Calculated properties

At the HSE06 level, SrGa2As2 in P2/m shows a magnetic moment per atom of 0.00 μ_B/atom.
At the r2SCAN+rVV10 level, V3SiC in Cmcm shows a magnetic moment per atom of 0.00 μ_B/atom.
At the r2SCAN level, Au₅Pd₇ in P4̄m2 (remark: the magnetic order is undecided) shows a magnetic moment per atom of 0.07 μ_B/atom.
At the vdW-DF3-opt2 level, Y₃C in Immm shows a magnetic moment per atom of 0.00 μ_B/atom.
At the HSE06 level, Cu2InSe2S in Cc shows a magnetic moment per atom of 0.00 μ_B/atom.
At the HSE06 level, Ga₂Ca₂O₂Se₃ in P3̄m1 shows a magnetic moment per atom of 0.00 μ_B/atom.
At the r2SCAN+rVV10 level, Na2AgGdBr6 in R-3 (remark: the magnetic order is undecided) shows a magnetic moment per atom of 0.70 μ_B/atom.
According to r2SCAN+rVV10, SrHgSb in C2/m has a magnetic moment per atom of 0.00 μ_B/atom.
At the r2SCAN level, Ti8O in P-3m1 shows a magnetic moment per atom of 0.00 μ_B/atom.
According to r2SCAN+rVV10, EuKAsSe₃ in P2₁/c (remark: the magnetic order is undecided) has a magnetic moment per atom of 1.17 μ_B/atom.
According to r2SCAN+rVV10, Ga₄CoSm in Cmcm (remark: 4f moments left out) has a magnetic moment per atom of 0.00 μ_B/atom.
At the r2SCAN+U level, MnNiP₂O₇ in C2 shows a magnetic moment per atom of 0.00 μ_B/atom.
At the r2SCAN0 level, ringwoodite (Mg₂SiO₄) shows a magnetic moment per atom of 0.00 μ_B/atom.
At the r2SCAN level, Ba₄Sb₂O₉ in P6₃/m shows a magnetic moment per atom of 0.00 μ_B/atom.
According to r2SCAN, InTi₃O in Pm3̄m (remark: the magnetic order is undecided) has a magnetic moment per atom of 0.62 μ_B/atom.
At the r2SCAN level, TmMnGe in P-62m (remark: 4f moments left out) shows a magnetic moment per atom of 0.00 μ_B/atom.